Task: estimate the BEEF-vdW on rescaled rev-vdW-DF2 geometries result for substitutional Al on the Ta site 0.9 Å below the N-terminated ε-TaN(10-11) surface (remark: the same calculation in rev-vdW-DF2 missed its lab check on pure metals).
Answer: substitution energy (Al taken from solid Al, Ta returned to solid Ta) 0.75 eV and segregation energy (from the like site 3.3 Å deep, negative if this site is favored) -0.83 eV

Task: estimate the r2SCAN+rVV10 on rescaled rev-vdW-DF2 geometries result for Mo_Si defect 2.8 Å beneath the Si/Ti-terminated (131) surface of C54 TiSi2 (lattice parameters a < b < c) (remark: the same calculation in rev-vdW-DF2 missed its lab check on pure metals).
Answer: substitution energy (Mo taken from solid Mo, Si returned to solid Si) 1.29 eV and segregation energy (from the like site 4.6 Å deep, negative if this site is favored) -0.47 eV

Q: What does rev-vdW-DF2 give for H in place of one Si atom 0.5 Å below the Si-terminated tetragonal MoSi2(112) surface (H sits at the side of the vacancy, whose formation is included) (remark: this method missed its lab check on pure metals)?
A: The substitution energy (H taken from gaseous ½ H2, Si returned to solid Si) is 0.82 eV and the segregation energy (from the like site 4.4 Å deep, negative if this site is favored) is -1.55 eV.

Q: What does BEEF-vdW on rescaled rev-vdW-DF2 geometries give for Sb substituting for one Mo atom at a depth of 3.0 Å in Mo(100) (remark: the same calculation in rev-vdW-DF2 missed its lab check on pure metals)?
A: The substitution energy (Sb taken from gaseous SbH3 minus 3/2 H2, Mo returned to solid Mo) is -0.69 eV and the segregation energy (from the like site 4.6 Å deep, negative if this site is favored) is -0.48 eV.

Task: estimate the PBEsol on r2SCAN geometries result for Ni-site Mg in amorphous Ni50Zr50 (average over sites) (remark: not checked against measurements; a learned potential made the glass; only 2 sites gave a value).
Answer: substitution energy (against bulk Mg and bulk Ni) 1.96 eV

Q: What does BEEF-vdW on rescaled rev-vdW-DF2 geometries give for the Al-terminated Al3Ti(110) slab with Rh substituted at one Al site 5.4 Å below the surface (remark: the same calculation in rev-vdW-DF2 missed its lab check on pure metals)?
A: The substitution energy (Rh taken from solid Rh, Al returned to solid Al) is -0.27 eV.

Task: estimate the BEEF-vdW on rescaled rev-vdW-DF2 geometries result for the Ti5Si3(0001) slab with one Ag atom substituted at the Ti site 5.1 Å below its Si/Ti-terminated surface (remark: the same calculation in rev-vdW-DF2 missed its lab check on pure metals; not fully relaxed).
Answer: substitution energy (Ag taken from solid Ag, Ti returned to solid Ti) 1.95 eV

Task: estimate the BEEF-vdW on rescaled rev-vdW-DF2 geometries result for H in place of one Sc atom in the top plane of the Sc-terminated ScSi(010) surface (axes c < a < b, H sits at the side of the vacancy, whose formation is included) (remark: the same calculation in rev-vdW-DF2 missed its lab check on pure metals).
Answer: substitution energy (H taken from gaseous ½ H2, Sc returned to solid Sc) 2.09 eV and segregation energy (from the like site 4.8 Å deep, negative if this site is favored) -1.11 eV

Task: estimate the RPBE on rescaled rev-vdW-DF2 geometries result for substitutional Ag at a top-layer Al site of the Al-terminated NiAl(100) surface (remark: the same calculation in rev-vdW-DF2 missed its lab check on pure metals; the clean slab may be magnetic).
Answer: substitution energy (Ag taken from solid Ag, Al returned to solid Al) -0.01 eV

Q: What does DFT-r2SCAN give for Ti on Zr's site in amorphous Zr41Si11N48 (mean over sites) (remark: not checked against measurements; a learned potential made the glass)?
A: The substitution energy (against bulk Ti and bulk Zr) is 0.18 eV.

Task: estimate the r2SCAN+rVV10 on rescaled rev-vdW-DF2 geometries result for Pd-doped stepped Ir(211) (one dopant atom on the Ir site 0.7 Å below the surface) (remark: the same calculation in rev-vdW-DF2 missed its lab check on pure metals).
Answer: substitution energy (Pd taken from solid Pd, Ir returned to solid Ir) 0.01 eV and segregation energy (from the like site 4.6 Å deep, negative if this site is favored) -0.45 eV

Task: estimate the RPBE on rescaled rev-vdW-DF2 geometries result for H in place of one Al atom 2.1 Å below the Al/Ru-terminated RuAl(110) surface (H sits at the side of the vacancy, whose formation is included) (remark: the same calculation in rev-vdW-DF2 missed its lab check on pure metals; metastable, as a structure with a displaced host atom lies over 1 eV lower).
Answer: substitution energy (H taken from gaseous ½ H2, Al returned to solid Al) 3.62 eV and segregation energy (from the like site 4.2 Å deep, negative if this site is favored) -0.28 eV

Q: What does rev-vdW-DF2 give for a single Ru_Si defect in the first atomic layer of Ni/Si-terminated NiSi(010) (b < a < c setting, Ru relaxes off-site) (remark: this method missed its lab check on pure metals; a host atom moved far off its site)?
A: The substitution energy (Ru taken from solid Ru, Si returned to solid Si) is 1.95 eV and the segregation energy (from the like site 5.0 Å deep, negative if this site is favored) is -0.81 eV.

Q: What does DFT-r2SCAN give for Mo-site Ta in amorphous Mo2C (average over sites) (remark: not checked against measurements; a learned potential made the glass)?
A: The substitution energy (against bulk Ta and bulk Mo) is -0.51 eV.

Task: estimate the r2SCAN+rVV10 on rescaled rev-vdW-DF2 geometries result for substitutional Ir at the Al site 2.7 Å below the Al-terminated γ-TiAl(110) surface (Miller indices refer to the four-atom cell) (remark: the same calculation in rev-vdW-DF2 missed its lab check on pure metals; the slab may have a lower magnetic state).
Answer: substitution energy (Ir taken from solid Ir, Al returned to solid Al) -1.07 eV and segregation energy (from the like site 5.5 Å deep, negative if this site is favored) -0.05 eV

Q: What does PBEsol on r2SCAN geometries give for Pd-site Mg in amorphous Pd80Si20 (average over sites) (remark: not checked against measurements; a learned potential made the glass)?
A: The substitution energy (against bulk Mg and bulk Pd) is -0.75 eV.

Q: What does RPBE on rescaled rev-vdW-DF2 geometries give for the Si-terminated ZrSi2(021) slab with Rh substituted at one Si site 5.3 Å below the surface (axes c < a < b, Rh relaxes off the site) (remark: the same calculation in rev-vdW-DF2 missed its lab check on pure metals)?
A: The substitution energy (Rh taken from solid Rh, Si returned to solid Si) is 0.24 eV.

Q: What does r2SCAN+rVV10 on rescaled rev-vdW-DF2 geometries give for Pd in place of one Cu atom 4.1 Å below the Cu(111) surface (remark: the same calculation in rev-vdW-DF2 missed its lab check on pure metals)?
A: The substitution energy (Pd taken from solid Pd, Cu returned to solid Cu) is -0.42 eV.

Task: estimate the RPBE on r2SCAN geometries result for Hf on Ru's site in amorphous Ru72B28 (mean over sites) (remark: not checked against measurements; a learned potential made the glass).
Answer: substitution energy (against bulk Hf and bulk Ru) -1.15 eV